First-principles data

Crystal	Space group	Case	experiment	Method	Result
body-centered cubic V	-	spin-paired calculation	V (Im-3m): band gap = 0 eV (a metal, no gap)	DFT (r2SCAN)	calculated bandgap 0.00 eV
Hf3Os2AuHg	Cmmm	(010) surface, slab: large	-	DFT (r2SCAN)	energy of hydrogen adsorption with the regularized-restored SCAN (r²SCAN) functional 0.20 eV
(111̄)-oriented RhBiSb surface	P2₁/c, No. 14	-	-	r²SCAN+rVV10	work function 4.24 eV
Lu₃Ru₂In	Cmcm, No. 63	-	-	rev-vdW-DF2	mass per unit volume 11.61 g/cm³; formation energy with respect to competing phases 91 meV per atom; density of states at the Fermi level 0.57 per eV per atom
(101̄1)-oriented TaNi₄Be surface	R3m, No. 160	spin-paired calculation	-	DFT (r2SCAN)	γ_surf 2.54 J m⁻²
CsAcTe₂	R3̄m, No. 166	V_Te⁰	-	r²SCAN+rVV10	vacancy-induced change in total magnetic moment 0.00 μ_B
La2ZnNiO6	P21/c	neutral O vacancy	-	r²SCAN+U	vacancy-induced change in total magnetic moment 2 μ_B
W₂CoIn	I4/mmm, No. 139	-	-	DFT (r2SCAN)	mean atomic volume 16.7 A^3/atom
NiGeSi2P4	I-42m	-	-	DFT (r2SCAN)	mass per unit volume 3.63 g/cm³; formation energy with respect to competing phases 15 meV per atom; cohesive energy (E_coh) 4.17 eV/atom
Li₂PbGeS₄	I4̄2m, No. 121	-	band gap = 2.41 eV (tetragonal)	DD-r²SCANH with spin-orbit coupling	calculated bandgap 2.48 eV
GaS	P6̄2c, No. 190	-	GaS (hexagonal (lamellar), P63/mmc): density = 3.86 g/cm³	r²SCAN+rVV10	mass per unit volume 3.79 g/cm³; formation energy with respect to competing phases 8 meV per atom; cohesive energy (E_coh) 3.82 eV/atom
Y3Si6N11	P4bm	-	-	hybrid DFT (HSE06)	calculated lowest direct bandgap 4.34 eV; calculated energy gap including spin-orbit interaction 4.31 eV
CuNb₃O₈	P2₁/c, No. 14	-	-	DFT (r2SCAN)	magnetic moment 0.00 μ_B/atom
Zr4N5	Cmcm	-	-	DFT (r2SCAN)	mean atomic volume 12.6 A^3/atom
Zr₃Ni₃Sb₄	I4̄3d, No. 220	-	-	r²SCAN+rVV10	shear modulus μ 72 GPa; Young's modulus 184 GPa
Na₂Ba₃Sr₃Ca₂B₆N₁₂	P1̄, No. 2	-	-	hybrid DFT (HSE06)	calculated bandgap 3.28 eV
Ca₂CdO₃	P3̄m1, No. 164	-	-	r²SCAN+rVV10	magnetic moment 0.00 μ_B/atom
K₃Pd₈Hg	R3m, No. 160	-	-	BEEF-vdW	mean atomic volume 21.6 A^3/atom
Be₃SiPS₂Br₃	I2₁2₁2₁, No. 24	-	-	r²SCAN+rVV10	B0 47 GPa
HgBe₂Te₃	Imm2, No. 44	-	-	HSE06 with spin-orbit coupling	difference between the direct and fundamental band gaps (HSE06+SOC) 0.42 eV; decrease in the HSE06 bandgap on including SOC 0.22 eV
Rb₂HfTe₃	P2₁/c, No. 14	-	-	hybrid DFT (HSE06)	calculated bandgap 0.80 eV
Bi₂Re₃O₉	I23, No. 197	-	-	a learned potential, on a structure that the potential relaxed and DFT didn't	MLIP-relaxed volume (no DFT relaxation) 13.04 A^3/atom; E_f (MLIP energy and geometry, not DFT-relaxed) -1.324 eV/atom; MLIP energy above competing phases (MLIP-relaxed structure, no DFT relaxation) 135 meV per atom
Sc₂Co₂NiSi	Cmcm, No. 63	-	-	DFT (r2SCAN)	mass per unit volume 5.97 g/cm³; formation energy with respect to competing phases 14 meV per atom; cohesive energy (E_coh) 5.04 eV/atom; density of states at the Fermi level 0.57 per eV per atom
Ba₃IrO₆	R3̄c, No. 167	-	-	DFT (r2SCAN)	largest local moment 1.14 μ_B; saturation magnetization 0.00 T; energetic preference for ferromagnetism over the lowest-lying alternative ordering -23 meV per magnetic atom